| Formula | System | Functional | Remark | Result |
|---|---|---|---|---|
| GaN(0001)-(2×2)-Ga_ad, clean surface | reaction SiH4(g) → SiH3* + H* (dissociative adsorption; SiH3 goes to the Ga adatom and H to the Ga rest atom) at an adatom and the nearest rest atom (bare Ga and bare Ga), 1.05 nm² surface cell | ωB97M-V//r2SCAN+rVV10 | not checked against measurements | adsorption energy before reaction (negative if bound) -0.58 eV |
| OH- and NH-terminated β-Si3N4(0001) (6.0 OH/nm², 6.0 NH/nm²) | dichlorobis(cyclopentadienyl)hafnium adsorbed, 10 Pa gas pressure, 1.50 nm² cell | transition-state theory on rev-vdW-DF2//r2SCAN+rVV10 | not checked against measurements; the slab has a lower form | lg θ_eq for molecular adsorption at 250 °C, with no reactions considered -8.5 |
| SiH2F2 adspecies on the Si termination of NbSi2(10-12) | - | RPBE//rev-vdW-DF2 | the same calculation in rev-vdW-DF2 missed its lab check; some starts fell apart, so it may be short-lived | adsorption energy ΔE_ads (exothermic negative) -0.16 eV; formation energy relative to HF(g), SiH4(g) and H2(g) -2.38 eV |
| amorphous Ta2O5 with a surface OH density of 4.7 nm⁻² | reaction O-H* + HfCl4 → O-HfCl3* + HCl (first ligand exchange), 1.27 nm² supercell | rev-vdW-DF2//r2SCAN+rVV10 | not checked against measurements; one patch of a glass that a learned potential made | reactant adsorption energy (negative if bound) -1.94 eV; ΔE_rxn (separated reactants → separated products, best site found) -1.45 eV; reaction energy from isolated reactants to adsorbed products (before desorption) -1.60 eV |